DFT results

Compound, System, Theory, Remark, Result
InGaZnO4 in a low-density amorphous state at 5.53 g/cm³, "O atom (bonded to 1 In and 3 Zn; 3.94 Å from the defect) at an O vacancy holding one H (charge +1; as H on metal; the missing O was bonded to 1 Ga and 2 Zn; nearest metals Zn at 2.1 Å, Ga at 2.2 Å, Zn at 2.5 Å, Zn at 3.3 Å and Ga at 3.8 Å)", HSE06 on r²SCAN geometries, such values missed their lab check; a learned potential made the glass; includes a lasting rearrangement of the glass, C_Q(¹⁷O) 1.80 MHz
amorphous In-Ga oxide (In:Ga = 1:1), "O atom (bonded to 1 In and 2 Ga; to 2 In and 1 Ga without the defect; 3.04 Å from the defect) at an O vacancy (charge +2; the missing O was bonded to 1 In and 2 Ga; nearest metals Ga at 1.9 Å, In at 2.5 Å, Ga at 2.7 Å, In at 3.4 Å and Ga at 3.5 Å)", LAK on r²SCAN geometries, "such values missed their lab check; a learned potential made the glass; includes a lasting rearrangement of the glass; the sign means little, as η is near 1", C_Q(¹⁷O) 3.19 MHz
a-InGaZnO (In:Ga:Zn = 1:2:1), "O atom (bonded to 1 In and 2 Ga; 2.60 Å from the defect) at an O vacancy holding one H (charge -1; as H on metal; the missing O was bonded to 1 In and 2 Ga; nearest metals In at 1.6 Å, Ga at 1.7 Å, Ga at 2.0 Å, Zn at 3.4 Å and In at 3.8 Å)", LAK on r²SCAN geometries, "such values missed their lab check; a learned potential made the glass; metals trap two of the electrons, and in HSE06 such forms are almost never as stable as charge +1", C_Q(¹⁷O) 4.33 MHz
am-In2O3, "O atom (bonded to 3 In; 3.03 Å from the defect) at interstitial H (charge +1; as a hydroxyl; nearest metals In at 2.7 Å, In at 2.7 Å, In at 2.7 Å, In at 2.8 Å and In at 2.9 Å)", r²SCAN, such values missed their lab check; a learned potential made the glass, C_Q(¹⁷O) 4.53 MHz; EFG asymmetry parameter η 0.12
"gallium zinc oxide (amorphous, 5 Ga per 1 Zn)", "O atom (bonded to 3 Ga; 3.80 Å from the defect) at interstitial H (charge -1; as H on metal; nearest metals Ga at 1.5 Å, Ga at 2.0 Å, Ga at 3.2 Å, Zn at 3.3 Å and Ga at 3.6 Å)", r²SCAN, such values missed their lab check; a learned potential made the glass; usually not the lowest form at this charge; includes a lasting rearrangement of the glass, C_Q(¹⁷O) 4.45 MHz; EFG asymmetry parameter η 0.66
a-InGaZnO (In:Ga:Zn = 2:2:1), "O atom (bonded to 3 In at 2.02 to 2.15 Å), no defects, quench #8", HSE06 on r²SCAN geometries, such values missed their lab check; a learned potential made the glass, C_Q(¹⁷O) 7.39 MHz
a-InGaZnO (In:Ga:Zn = 4:1:1), "O atom (bonded to 3 In and 1 Zn at 2.03 to 2.33 Å), no defects, quench #4", r²SCAN with semicore states, such values missed their lab check; a learned potential made the glass, C_Q(¹⁷O) 1.93 MHz
amorphous In-Ga-Zn oxide (In:Ga:Zn = 1:4:1), "O atom (bonded to 1 In and 2 Ga at 1.96 to 2.22 Å), defect-free, quenched sample 1", r²SCAN, such values missed their lab check; a learned potential made the glass, C_Q(¹⁷O) 4.22 MHz; EFG asymmetry parameter η 0.51
a-InGaZnO (In:Ga:Zn = 1:3:2), "O atom (bonded to 3 Ga and 1 Zn; 3.77 Å from the defect) at an O vacancy holding two H (charge +2; as one H on metal and a hydroxyl; the missing O was bonded to 1 In, 1 Ga and 2 Zn; nearest metals Ga at 1.7 Å, Zn at 2.1 Å, Zn at 2.3 Å, In at 2.8 Å and Ga at 3.5 Å)", LAK on r²SCAN geometries, such values missed their lab check; a learned potential made the glass, C_Q(¹⁷O) 3.29 MHz
amorphous In-Ga-Zn oxide (In:Ga:Zn = 3:1:2), "O atom (bonded to 2 In and 1 Ga at 1.86 to 2.13 Å), defect-free, quenched sample 5", LAK on r²SCAN geometries, such values missed their lab check; a learned potential made the glass, C_Q(¹⁷O) 4.18 MHz
a-InGaZnO (In:Ga:Zn = 5:1:3), "O atom (bonded to 4 In; 3.51 Å from the defect) at interstitial H (charge -1; as a hydroxyl; nearest metals Ga at 2.4 Å, In at 2.4 Å, In at 2.7 Å, Ga at 2.9 Å and In at 2.9 Å)", HSE06 on r²SCAN geometries, "such values missed their lab check; a learned potential made the glass; the structure isn't a minimum in HSE06; metals trap two of the electrons, and in HSE06 such forms are almost never as stable as charge +1; includes a lasting rearrangement of the glass", C_Q(¹⁷O) 2.85 MHz
"gallium zinc oxide (amorphous, 1 Ga per 1 Zn)", "O atom (bonded to 1 Ga and 3 Zn; 3.23 Å from the defect) at an O vacancy holding one H (charge +1; as H on metal; the missing O was bonded to 2 Ga and 1 Zn; nearest metals Zn at 1.9 Å, Ga at 2.1 Å, Ga at 2.2 Å, Ga at 3.2 Å and Zn at 3.2 Å)", HSE06 on r²SCAN geometries, such values missed their lab check; a learned potential made the glass, C_Q(¹⁷O) 3.35 MHz
"indium zinc oxide (amorphous, 1 In per 3 Zn)", "O atom (bonded to 2 In and 2 Zn; 3.20 Å from the defect) at an O vacancy (charge 0; the missing O was bonded to 2 In and 2 Zn; nearest metals Zn at 1.5 Å, In at 1.9 Å, In at 2.4 Å, Zn at 2.6 Å and Zn at 3.0 Å)", LAK on r²SCAN geometries, "such values missed their lab check; a learned potential made the glass; it may ionize in a larger cell; includes a lasting rearrangement of the glass; the sign means little, as η is near 1", C_Q(¹⁷O) -2.77 MHz
"indium gallium oxide (amorphous, 3 In per 1 Ga)", "O atom (bonded to 3 In at 2.13 to 2.24 Å), no defects, quench #2", HSE06 on r²SCAN geometries, such values missed their lab check; a learned potential made the glass, C_Q(¹⁷O) 3.93 MHz
a-InGaZnO (In:Ga:Zn = 1:1:4), "O atom (bonded to 1 Ga and 3 Zn at 1.87 to 2.09 Å), no defects, quench #3", r²SCAN with semicore states, such values missed their lab check; a learned potential made the glass, C_Q(¹⁷O) 1.90 MHz
"indium zinc oxide (amorphous, 1 In per 2 Zn)", "O atom (neighbours Zn at 2.04 Å (which has 4 O), Zn at 2.08 Å (4 O), In at 2.19 Å (4 O), In at 2.20 Å (6 O); 2.49 Å from the defect) at an O vacancy (charge +2; the missing O was bonded to 4 In; nearest metals In at 2.4 Å, In at 2.4 Å, In at 2.5 Å, In at 2.7 Å and Zn at 3.0 Å)", HSE06 on r²SCAN geometries, such values missed their lab check; a learned potential made the glass; the structure isn't a minimum in HSE06, C_Q(¹⁷O) 5.52 MHz; EFG asymmetry parameter η 0.44
a-InGaZnO (In:Ga:Zn = 10:1:1), "O atom (bonded to 2 In and 1 Ga at 1.84 to 2.26 Å), no defects, quench #4", r²SCAN, such values missed their lab check; a learned potential made the glass, C_Q(¹⁷O) 5.41 MHz; EFG asymmetry parameter η 0.13
a-InGaZnO (In:Ga:Zn = 3:1:1), "O atom (bonded to 3 Ga; 3.51 Å from the defect) at interstitial H (charge -1; as H on metal; nearest metals Zn at 1.7 Å, In at 1.9 Å, Zn at 2.5 Å, Ga at 3.0 Å and In at 3.1 Å)", r²SCAN, such values missed their lab check; a learned potential made the glass; usually not the lowest form at this charge, C_Q(¹⁷O) 6.08 MHz; EFG asymmetry parameter η 0.09
amorphous In-Ga oxide (In:Ga = 2:1), "O atom (bonded to 3 In and 1 Ga; 2.50 Å from the defect) at an O vacancy holding two H (charge +2; as one H on metal and a hydroxyl; the missing O was bonded to 4 In; nearest metals In at 2.1 Å, In at 2.2 Å, In at 2.3 Å, In at 2.6 Å and In at 3.6 Å)", r²SCAN, such values missed their lab check; a learned potential made the glass, C_Q(¹⁷O) 2.51 MHz; EFG asymmetry parameter η 0.69
"indium gallium oxide (amorphous, 1 In per 5 Ga)", "O atom (bonded to 3 Ga at 1.80 to 1.98 Å), no defects, quench #2", r²SCAN with semicore states, such values missed their lab check; a learned potential made the glass, C_Q(¹⁷O) 4.68 MHz
a-InGaZnO (In:Ga:Zn = 2:1:2), "O atom (bonded to 1 In, 1 Ga and 1 Zn; to 1 In, 1 Ga and 2 Zn without the defect; 2.83 Å from the defect) at an O vacancy holding one H (charge +1; as H on metal; the missing O was bonded to 1 In, 1 Ga and 1 Zn; nearest metals Ga at 1.6 Å, Zn at 2.0 Å, In at 2.4 Å, Zn at 3.5 Å and Zn at 3.7 Å)", HSE06 on r²SCAN geometries, such values missed their lab check; a learned potential made the glass, C_Q(¹⁷O) 4.41 MHz
"gallium zinc oxide (amorphous, 2 Ga per 1 Zn)", "O atom (bonded to 2 Ga and 1 Zn; 3.26 Å from the defect) at interstitial H (charge -1; as a hydroxyl; nearest metals Zn at 2.4 Å, Zn at 2.5 Å, Zn at 2.6 Å, Zn at 2.8 Å and Ga at 2.8 Å)", r²SCAN, "such values missed their lab check; a learned potential made the glass; metals trap two of the electrons, and in HSE06 such forms are almost never as stable as charge +1; includes a lasting rearrangement of the glass", C_Q(¹⁷O) 5.78 MHz; EFG asymmetry parameter η 0.32
a-InGaZnO (In:Ga:Zn = 1:1:2), "O atom (bonded to 2 In and 2 Zn at 1.95 to 2.13 Å), no defects, quench #1", LAK on r²SCAN geometries, such values missed their lab check; a learned potential made the glass, C_Q(¹⁷O) 1.93 MHz
amorphous Ga2O3, "O atom (bonded to 3 Ga; 3.24 Å from the defect) at an O vacancy (charge 0; the missing O was bonded to 3 Ga; nearest metals Ga at 1.4 Å, Ga at 1.5 Å, Ga at 2.3 Å, Ga at 3.2 Å and Ga at 3.6 Å)", r²SCAN, such values missed their lab check; a learned potential made the glass, C_Q(¹⁷O) 5.52 MHz; EFG asymmetry parameter η 0.62
"indium zinc oxide (amorphous, 1 In per 1 Zn)", "O atom (bonded to 2 In and 2 Zn; 2.54 Å from the defect) at an O vacancy holding one H (charge +1; as H on metal; the missing O was bonded to 4 In; nearest metals In at 2.1 Å, In at 2.2 Å, In at 2.2 Å, In at 2.4 Å and Zn at 3.5 Å)", HSE06 on r²SCAN geometries, such values missed their lab check; a learned potential made the glass, C_Q(¹⁷O) -1.88 MHz
amorphous In-Ga-Zn oxide (In:Ga:Zn = 4:2:3), "O atom (bonded to 1 In, 1 Ga and 1 Zn; 3.76 Å from the defect) at an O vacancy holding two H (charge +2; as one H on metal and a hydroxyl; the missing O was bonded to 4 In; nearest metals In at 2.1 Å, In at 2.3 Å, In at 2.6 Å, In at 2.6 Å and In at 3.3 Å)", LAK on r²SCAN geometries, "such values missed their lab check; a learned potential made the glass; the sign means little, as η is near 1", C_Q(¹⁷O) 3.97 MHz
a-InGaZnO (In:Ga:Zn = 1:3:6), "O atom (bonded to 1 In, 1 Ga and 2 Zn at 1.79 to 2.35 Å), no defects, quench #3", r²SCAN with semicore states, such values missed their lab check; a learned potential made the glass, C_Q(¹⁷O) -3.33 MHz
"indium zinc oxide (amorphous, 2 In per 1 Zn)", "O atom (bonded to 2 In and 2 Zn at 2.01 to 2.32 Å), no defects, quench #1", r²SCAN, such values missed their lab check; a learned potential made the glass, C_Q(¹⁷O) 2.63 MHz; EFG asymmetry parameter η 0.61
"gallium zinc oxide (amorphous, 1 Ga per 2 Zn)", "O atom (bonded to 2 Ga and 1 Zn at 1.81 to 1.99 Å) (the lower in coupling of 2 such), no defects, quench #1", LAK on r²SCAN geometries, such values missed their lab check; a learned potential made the glass, C_Q(¹⁷O) 4.57 MHz
a-InGaZnO (In:Ga:Zn = 2:1:1), "O atom (bonded to 1 In, 1 Ga and 1 Zn; 2.82 Å from the defect) at interstitial H (charge +1; as a hydroxyl; nearest metals In at 2.6 Å, In at 2.8 Å, In at 2.8 Å, In at 3.0 Å and Ga at 3.1 Å)", HSE06 on r²SCAN geometries, such values missed their lab check; a learned potential made the glass, C_Q(¹⁷O) 4.71 MHz
"indium gallium oxide (amorphous, 1 In per 2 Ga)", "O atom (bonded to 2 In and 2 Ga; 2.49 Å from the defect) at interstitial H (charge -1; as a hydroxyl; nearest metals Ga at 2.3 Å, Ga at 2.5 Å, In at 2.7 Å, Ga at 2.9 Å and In at 3.1 Å)", HSE06 on r²SCAN geometries, "such values missed their lab check; a learned potential made the glass; metals trap two of the electrons, and in HSE06 such forms are almost never as stable as charge +1", C_Q(¹⁷O) 3.51 MHz
a-InGaZnO (In:Ga:Zn = 5:1:6), "O atom (bonded to 4 In; to 3 In and 1 Ga without the defect; 3.74 Å from the defect) at an O vacancy holding one H (charge -1; as H on metal; the missing O was bonded to 1 In, 1 Ga and 2 Zn; nearest metals Zn at 2.0 Å, In at 2.1 Å, Zn at 2.3 Å, Ga at 2.4 Å and Zn at 2.9 Å)", r²SCAN, "such values missed their lab check; a learned potential made the glass; it may ionize in a larger cell; metals trap two of the electrons, and in HSE06 such forms are almost never as stable as charge +1", C_Q(¹⁷O) -2.09 MHz; EFG asymmetry parameter η 0.78